We ran HSE06 on r2SCAN geometries on an In atom (bonded to 5 O at 2.08 to 2.31 Å) in InGaZnO₄ (amorphous) (quenched structure 7, no defects) (remark: such values missed their lab check, which had only other elements; a learned potential made the glass) and found that its quadrupole coupling C_Q of ¹¹⁵In is 179 MHz.